a-Al2O3 functionalized with OH at 7.2 groups/nm², I atom (bonded to Hf; one of 3 alike) of intact adsorbed HfI4, 0.90 nm⁻² coverage by PBEsol ΔSCF on r2SCAN+rVV10 geometries (remark: not checked against measurements; one small patch, and a learned potential made the glass; the surface is metastable, as it has a lower form; a bond of the surface opens) -> I 3d5/2 binding energy shift relative to I bonded to Hf in gas-phase HfI4 -2.90 eV
(0001) face of ruthenium with 25% of its hcp hollows filled by oxygen in a 2×2 superstructure, I atom (bonded to 3 Ru of the surface; one of 3 alike) of reacted SiI4 (split into ISi (on O and Ru) and 3 × I (on Ru)), 0.99 nm⁻² coverage by PBEsol ΔSCF on r2SCAN+rVV10 geometries (remark: not checked against measurements; other products may be lower) -> I 3d5/2 CLS vs. Si-bonded I in gas-phase SiI4 (WF of the adsorbate-free surface added) -1.42 eV
a-SiO2 functionalized with OH at 4.1 groups/nm², I atom (in HfI2; bonded to Hf; one of 2 alike) of the adsorbed product of the step O-H* + O-HfI3* → (O)2HfI2* + HI (earlier: HfI4 binds at O-H and loses I as HI), 0.69 nm⁻² coverage by r2SCAN ΔSCF on r2SCAN+rVV10 geometries (remark: not checked against measurements; one small patch, and a learned potential made the glass; the surface is metastable, as it has a lower form; the product may have lower forms) -> I 3d5/2 binding energy shift relative to I bonded to Hf in gas-phase HfI4 -0.47 eV, initial-state I 3d5/2 chemical shift referenced to Hf-bonded I in the free HfI4 molecule -0.16 eV, screening contribution to the I 3d5/2 binding energy shift with respect to I bound to Hf in gaseous HfI4 -0.31 eV
bare Cu(111), I atom (bonded to Hf, and to Cu of the surface; one of 2 alike) of intact adsorbed HfI4, coverage 1.14 per nm² by PBEsol ΔSCF on r2SCAN+rVV10 geometries (remark: not checked against measurements) -> I 3d5/2 CLS vs. Hf-bonded I in gas-phase HfI4 (WF of the adsorbate-free surface added) -1.71 eV
bare, unpassivated (110) RuAl, I atom (bonded to 2 Ru of the surface; one of 3 alike) of reacted SiI4 (split into ISi (on Ru) and 3 × I (on Ru)), 1.00 nm⁻² coverage by PBEsol ΔSCF on r2SCAN+rVV10 geometries (remark: not checked against measurements; other products may be lower) -> I 3d5/2 CLS vs. Si-bonded I in gas-phase SiI4 (WF of the adsorbate-free surface added) -2.04 eV
p(2×2) asymmetric-dimer reconstruction of clean Si(100), I atom (in I3Ti; bonded to Ti, and to Si of the surface; one of 2 alike) of reacted TiI4 (split into I3Ti (on Si) and I (on Si)), 0.85 nm⁻² coverage by PBEsol ΔSCF on r2SCAN+rVV10 geometries (remark: not checked against measurements; other products may be lower) -> core-level I 3d5/2 binding-energy shift (relative to I bonded to Ti in gaseous titanium tetraiodide) -1.20 eV
O-covered Mo(110) (0.50 ML, threefold sites, 2×1), I atom (bonded to 3 Mo of the surface; one of 2 alike) of reacted SiH2I2 (split into SiH2 (on O) and 2 × I (on Mo)), 0.89 nm⁻² coverage by RPBE ΔSCF on r2SCAN+rVV10 geometries (remark: not checked against measurements; other products may be lower) -> I 3d5/2 CLS vs. Si-bonded I in gas-phase SiH2I2 (WF of the adsorbate-free surface added) -2.02 eV
bare NiAl(110), I atom (bonded to Ni and Al of the surface) of reacted SiI4 (split into Si (on Al and Ni) and 4 × I (on Al and Ni)), coverage 1.08 per nm² by RPBE ΔSCF on r2SCAN+rVV10 geometries (remark: not checked against measurements; other products may be lower) -> I 3d5/2 CLS vs. Si-bonded I in gas-phase SiI4 (WF of the adsorbate-free surface added) -2.49 eV
bare Ir(111), I atom (bonded to Si, and to Ir of the surface; one of 2 alike) of intact adsorbed SiH2I2, coverage 0.98 per nm² by r2SCAN ΔSCF on r2SCAN+rVV10 geometries (remark: not checked against measurements; at best metastable, as a reacted form is lower) -> I 3d5/2 CLS vs. Si-bonded I in gas-phase SiH2I2 (WF of the adsorbate-free surface added) -0.55 eV, I 3d5/2 BE shift, initial-state part (adsorbate-free surface WF added, reference: I bonded to Si in gas-phase SiH2I2) 2.23 eV, final-state relaxation contribution to the I 3d5/2 chemical shift from iodine bonded to silicon in the free SiH2I2 molecule, vacuum-referenced by adding the adsorbate-free surface's work function -2.78 eV
amorphous InGaZnO4 with 6.9 OH per nm², I atom (bonded to Si; accepting an H bond from O) of intact adsorbed SiH2I2, coverage 0.86 per nm² by r2SCAN ΔSCF on r2SCAN+rVV10 geometries (remark: not checked against measurements; one small patch, and a learned potential made the glass; the surface is metastable, as it has a lower form; at best metastable, as a reacted form is lower) -> I 3d5/2 binding energy shift relative to I bonded to Si in gas-phase SiH2I2 -1.23 eV, initial-state I 3d5/2 chemical shift referenced to Si-bonded I in the free SiH2I2 molecule -0.20 eV, screening contribution to the I 3d5/2 binding energy shift with respect to I bound to Si in gaseous SiH2I2 -1.03 eV